First-principles data

Compound; System; Functional; Remark; Result
interstitial O near the orthorhombic Hf₀.₅Zr₀.₅O₂(100)/amorphous SiO₂ interface; 5.6 Å into the orthorhombic Hf0.5Zr0.5O2 from interface 2, bonded to 2 Hf + 1 O at charge 0, bonded to 2 Hf + 1 Zr at charge -2; HSE06; "one site in one model; this method missed its lab check"; "E(0/-2) − Ev, orthorhombic Hf₀.₅Zr₀.₅O₂ 2.32 eV; (0/-2) transition level below the conduction band minimum of orthorhombic Hf₀.₅Zr₀.₅O₂ 3.25 eV; (0/-2) charge transition level above the VBM of amorphous SiO₂ 2.69 eV; energy from the 0/-2 transition level up to the amorphous SiO₂ CBM 4.78 eV"
interstitial H near the orthorhombic Hf₀.₅Zr₀.₅O₂(100)/amorphous Al₂O₃ interface; 0.9 Å into the orthorhombic Hf0.5Zr0.5O2 from interface 2, bonded to 1 O at charge +1, bonded to 1 Al + 1 Hf + 1 Zr at charge -1; HSE06; "one site in one model; this method missed its lab check"; "E(+1/-1) − Ev, orthorhombic Hf₀.₅Zr₀.₅O₂ 3.73 eV; (+1/-1) transition level below the conduction band minimum of orthorhombic Hf₀.₅Zr₀.₅O₂ 1.83 eV; (+1/-1) charge transition level above the VBM of amorphous Al₂O₃ 3.24 eV; energy from the +1/-1 transition level up to the amorphous Al₂O₃ CBM 2.20 eV"